According to ωB97X-D3(BJ), gaseous Ru(CO)3(tBu-dad)⁺ (doublet, cation of: tricarbonyl(1,4-di-tert-butyl-1,4-diazabutadiene)ruthenium) has a highest Hirshfeld spin population on one carbonyl ligand of 0.07 and a Hirshfeld spin population on the 1,4-di-tert-butyl-1,4-diazabutadiene ligand of 0.20.